First-principles data

alpha-Al2O3 (R-3c), Fe on Al's site, charge +1, spin 1, about C1 symmetry, nucleus: Al with 6 O at 1.84 to 1.99 Å, 2.81 Å from the atom with the most spin / DD-PBE0 on HSE06 geometries (remark: the isotropic part lacks core polarization) / ²⁷Al Fermi contact coupling A_iso: 5.63 MHz / ²⁷Al dipolar hyperfine coupling b (A_∥ = a_iso + 2b): 1.16 MHz
w-AlN, substitutional phosphorus on the nitrogen site, charge +3, spin 1/2, about C1 symmetry, nucleus: Al with 4 N at 1.87 to 1.91 Å, 4.97 Å from the atom with the most spin / DD-PBE0 on HSE06 geometries (remark: a lower, rearranged state exists; the isotropic part lacks core polarization) / ²⁷Al Fermi contact coupling A_iso: 7.97 MHz / ²⁷Al dipolar hyperfine coupling b (A_∥ = a_iso + 2b): 1.93 MHz